{"compound": "Cu2ZnAlGa", "space_group": "Fmm2", "method": "r²SCAN", "mean distance from Ga to its 10 nearest neighbours [Å]": 2.672}